LiBa$_2$CuAs$_2$ (P$\bar{6}$m2)
functional: DFT (r2SCAN)
elastic constant C$_{33}$: 79.31 GPa
elastic constant C$_{44}$: 32.50 GPa
isotropic Poisson ratio (VRH): 0.214
v$_L$ (polycrystal): 4.173 km s⁻¹
transverse sound velocity v$_t$ of the polycrystalline aggregate: 2.516 km s⁻¹
Debye temperature from elastic wave velocities: 278.5 K

SrCuGe (P63/mmc)
functional: hybrid DFT (HSE06)
elastic constant C$_{33}$: 88.49 GPa
elastic constant C$_{44}$: 29.84 GPa
isotropic Poisson ratio (VRH): 0.407
v$_L$ (polycrystal): 3.607 km s⁻¹
transverse sound velocity v$_t$ of the polycrystalline aggregate: 1.430 km s⁻¹
Debye temperature from elastic wave velocities: 167.6 K

La4Al2O (I4/mmm)
functional: hybrid DFT (HSE06)
elastic constant C$_{33}$: 72.43 GPa
elastic constant C$_{44}$: 16.88 GPa
isotropic Poisson ratio (VRH): 0.296
v$_L$ (polycrystal): 4.199 km s⁻¹
transverse sound velocity v$_t$ of the polycrystalline aggregate: 2.260 km s⁻¹
Debye temperature from elastic wave velocities: 244.9 K

TlInF$_6$ (R$\bar{3}$)
functional: DFT (r2SCAN)
elastic constant C$_{33}$: 68.35 GPa
elastic constant C$_{44}$: 34.71 GPa
transverse sound velocity v$_t$ of the polycrystalline aggregate: 1.713 km s⁻¹
Debye temperature from elastic wave velocities: 229.0 K

PtTeSe (P$\bar{3}$m1)
functional: r²SCAN+D3(BJ)
elastic constant C$_{33}$: 35.67 GPa
elastic constant C$_{44}$: 29.04 GPa
isotropic Poisson ratio (VRH): 0.245

Sr5La (P4/mmm)
functional: DFT-PBEsol
elastic constant C$_{33}$: 19.50 GPa
elastic constant C$_{44}$: 13.49 GPa
isotropic Poisson ratio (VRH): 0.275
v$_L$ (polycrystal): 2.734 km s⁻¹
transverse sound velocity v$_t$ of the polycrystalline aggregate: 1.524 km s⁻¹
Debye temperature from elastic wave velocities: 138.9 K

Lu3C2 (P-3m1)
functional: DFT-PBEsol
elastic constant C$_{33}$: 80.49 GPa
elastic constant C$_{44}$: 14.56 GPa
isotropic Poisson ratio (VRH): 0.258

V5Mo (P-3m1)
functional: hybrid DFT (HSE06)
remark: doubtful: it relaxed to a cell whose proportions differ from the given one's by over 8%
elastic constant C$_{33}$: 261.2 GPa
elastic constant C$_{44}$: 76.67 GPa
isotropic Poisson ratio (VRH): 0.384
v$_L$ (polycrystal): 6.310 km s⁻¹
transverse sound velocity v$_t$ of the polycrystalline aggregate: 2.735 km s⁻¹
Debye temperature from elastic wave velocities: 386.9 K

BaTiH$_4$ (R$\bar{3}$m)
functional: HISS
elastic constant C$_{33}$: 182.3 GPa
elastic constant C$_{44}$: 51.72 GPa
isotropic Poisson ratio (VRH): 0.282
v$_L$ (polycrystal): 4.833 km s⁻¹
transverse sound velocity v$_t$ of the polycrystalline aggregate: 2.664 km s⁻¹
Debye temperature from elastic wave velocities: 390.6 K

Mo$_3$Ru$_4$Ti (I4/mmm)
functional: hybrid DFT (HSE06)
elastic constant C$_{33}$: 426.2 GPa
elastic constant C$_{44}$: 101.4 GPa
isotropic Poisson ratio (VRH): 0.328
v$_L$ (polycrystal): 6.352 km s⁻¹
transverse sound velocity v$_t$ of the polycrystalline aggregate: 3.215 km s⁻¹
Debye temperature from elastic wave velocities: 439.9 K

Mn$_8$Sn (I4/mmm)
functional: DFT (r2SCAN)
elastic constant C$_{33}$: 342.2 GPa
elastic constant C$_{44}$: 169.9 GPa
isotropic Poisson ratio (VRH): 0.300
v$_L$ (polycrystal): 6.688 km s⁻¹
transverse sound velocity v$_t$ of the polycrystalline aggregate: 3.575 km s⁻¹
Debye temperature from elastic wave velocities: 525.9 K

Pt$_3$Cu$_2$ (R$\bar{3}$m)
functional: DFT-PBEsol
elastic constant C$_{33}$: 350.0 GPa
elastic constant C$_{44}$: 51.12 GPa
isotropic Poisson ratio (VRH): 0.349
v$_L$ (polycrystal): 4.479 km s⁻¹
transverse sound velocity v$_t$ of the polycrystalline aggregate: 2.158 km s⁻¹
Debye temperature from elastic wave velocities: 301.4 K

CaZnBiSb (I4/mmm)
functional: DFT-PBEsol
elastic constant C$_{33}$: 45.09 GPa
elastic constant C$_{44}$: 19.04 GPa
isotropic Poisson ratio (VRH): 0.298
v$_L$ (polycrystal): 3.143 km s⁻¹
transverse sound velocity v$_t$ of the polycrystalline aggregate: 1.685 km s⁻¹
Debye temperature from elastic wave velocities: 190.3 K

Cs$_3$SeO$_4$F (I4/mcm)
functional: DFT-PBEsol
elastic constant C$_{33}$: 44.11 GPa
elastic constant C$_{44}$: 15.97 GPa
isotropic Poisson ratio (VRH): 0.285
v$_L$ (polycrystal): 3.007 km s⁻¹
transverse sound velocity v$_t$ of the polycrystalline aggregate: 1.650 km s⁻¹
Debye temperature from elastic wave velocities: 196.0 K

CaBiPO$_6$ (P312)
functional: DFT (r2SCAN)
elastic constant C$_{33}$: 129.4 GPa
elastic constant C$_{44}$: 46.50 GPa
isotropic Poisson ratio (VRH): 0.290
v$_L$ (polycrystal): 5.871 km s⁻¹
transverse sound velocity v$_t$ of the polycrystalline aggregate: 3.194 km s⁻¹
Debye temperature from elastic wave velocities: 458.2 K

Ti$_5$FeZn$_4$ (P4/mmm)
functional: DFT (LDA)
elastic constant C$_{33}$: 153.2 GPa
elastic constant C$_{44}$: 50.47 GPa
highest spin moment of any atom: 0.170 Bohr magnetons
isotropic Poisson ratio (VRH): 0.385
v$_L$ (polycrystal): 5.471 km s⁻¹
transverse sound velocity v$_t$ of the polycrystalline aggregate: 2.369 km s⁻¹